Simulation summary

third intermediate in the aqueous oxidation of the Ga-As bond of Ga(OH)2(H2O)-AsH2 (a cluster model of GaAs) by HO2⁻, 3 further explicit waters, etchant at 1 mol/L, multistep oxidation; at this point: with the bond whole and a new group other than water on the metal after the oxidant has split / ωB97M-V/SMD//B3LYP-D4 / Ga-As Wiberg bond order (bond to the leaving group): 0.64 / intrinsic atomic orbital charge on the central Ga: 1.10 e / intrinsic atomic orbital charge on the leaving As: 0.81 e